Relaxed structures from a DFT study of the etch step O2(g) → 2 O (each on 2 C) (O2 breaking its O-O bond) on a free sheet of graphene

They can include metastable forms and reference structures, such as a clean host or a free molecule. Learned potentials proposed many of the starting structures, and made any amorphous part.

A slab (C50), relaxed in r2SCAN+rVV10 with the first atom held:
50
Lattice="12.2736 0 0 -6.1368 10.6293 0 0 0 15" pbc="T T F"
C 0 0 6.001
C 2.455 0 6.002
C 4.91 0 6.003
C 7.364 0 6.003
C 9.819 0 6.002
C 0 1.417 6.001
C 2.455 1.417 6.002
C 4.91 1.417 6.003
C 7.365 1.417 6.003
C 9.819 1.417 6.002
C -1.227 2.126 6.002
C 1.228 2.126 6.002
C 3.682 2.126 6.002
C 6.137 2.126 6.003
C 8.592 2.126 6.002
C -1.227 3.543 6.002
C 1.228 3.543 6.002
C 3.682 3.543 6.002
C 6.137 3.543 6.002
C 8.592 3.543 6.002
C -2.455 4.252 6.002
C 0 4.252 6.002
C 2.455 4.252 6.002
C 4.91 4.252 6.003
C 7.364 4.252 6.002
C -2.454 5.669 6.002
C 0 5.669 6.003
C 2.455 5.669 6.003
C 4.91 5.669 6.003
C 7.365 5.669 6.002
C -3.682 6.378 6.002
C -1.227 6.378 6.002
C 1.228 6.378 6.003
C 3.682 6.378 6.003
C 6.137 6.378 6.002
C -3.682 7.795 6.002
C -1.227 7.795 6.003
C 1.228 7.795 6.003
C 3.683 7.795 6.003
C 6.137 7.795 6.002
C -4.909 8.503 6.001
C -2.454 8.504 6.002
C 0 8.503 6.003
C 2.455 8.504 6.003
C 4.91 8.504 6.002
C -4.909 9.921 6.001
C -2.454 9.921 6.002
C 0 9.921 6.003
C 2.455 9.921 6.003
C 4.91 9.921 6.002

A slab (C50O2, net moment 2 μB), relaxed in r2SCAN+rVV10 with the first atom held:
52
Lattice="12.2736 0 0 -6.1368 10.6293 0 0 0 15" pbc="T T F"
C 0 0 6.001
C 2.454 0 6.002
C 4.909 0 6.001
C 7.364 0 5.997
C 9.819 0 5.997
C 0 1.417 5.999
C 2.455 1.417 6.002
C 4.91 1.417 6
C 7.364 1.417 5.993
C 9.819 1.417 5.99
C -1.228 2.126 5.991
C 1.227 2.126 6.001
C 3.682 2.126 6.002
C 6.137 2.126 5.996
C 8.591 2.126 5.986
C -1.228 3.543 5.988
C 1.227 3.543 6
C 3.682 3.543 6.001
C 6.137 3.543 5.995
C 8.591 3.543 5.981
C -2.455 4.252 5.983
C 0 4.252 5.996
C 2.455 4.252 6.002
C 4.909 4.252 6
C 7.364 4.252 5.988
C -2.455 5.669 5.991
C 0 5.669 5.998
C 2.455 5.669 6.002
C 4.91 5.669 6.001
C 7.364 5.668 5.994
C -3.682 6.377 5.995
C -1.227 6.378 5.996
C 1.227 6.378 6.001
C 3.682 6.377 6.002
C 6.137 6.377 6
C -3.682 7.794 6
C -1.227 7.795 6
C 1.227 7.795 6.001
C 3.682 7.795 6.002
C 6.137 7.795 6.002
C -4.91 8.503 6.002
C -2.455 8.503 6.001
C 0 8.503 6.001
C 2.455 8.503 6.001
C 4.909 8.503 6.002
C -4.909 9.92 6.002
C -2.455 9.92 6.002
C 0 9.92 6
C 2.455 9.921 5.998
C 4.909 9.92 6.001
O 9.343 3.539 9.049
O 10.027 2.546 9.098
